DFT results

Ir(111), with a quarter layer of O in fcc hollows (2×2), surface Ir atom (bonded to 2 H, O and 9 Ir, and to C of the adsorbate; 0.9 Å below the adsorbate-free surface's top heavy atom) beside reacted Ta(NMe2)5 (split into C10H28N5Ta (on Ir and O) and 2 × H (on Ir)), coverage 0.98 per nm²
functional: r2SCAN on r2SCAN+rVV10 geometries
remark: other products may be lower
Bader charge of Ir (ground state): 0.38 e
Bader charge of Ir (with the core hole, counting its charge): 0.22 e